Computed values

We ran DFT (r2SCAN) on Nb4Ru5Ir4 [I4/m] and found that its ΔHf is -0.36 eV per atom.